First-principles data

CdPbTeO6 in #149 by revTPSS => DOS near E_F (about ±0.2 eV) 0.324 states/eV per atom
BaNiF6 in #166, +4.5% biaxial (0001) strain at constant perpendicular cell length by r2SCAN (remark: doubtful) => electron band mass 2.53 mₑ
K3In2Br5 in #139 by vdW-DF-cx => calculated bandgap energy 1.90 eV
AlB2N3 in #8, under 3 GPa pressure by rev-vdW-DF2 (remark: doubtful) => hole eff. mass (directional harmonic avg.) 1.093 mₑ